Calculations on a substrate-free ZrO2 film 6 cation layers thick, cut parallel to the (-111) plane of the monoclinic P21/c crystal (bare, doped with 1 Ca for Zr and 1 O vacancy per 44 Å² cell, dopants in the middle layers) with LDA on r2SCAN+rVV10 geometries (remark: not checked against measurements) yield an E_sol per Ca (rocksalt CaO → monoclinic ZrO2) of 1.471 eV per Ca and a magnitude of the change in the vacuum-level step ΔE_vac due to doping of 0.08 eV.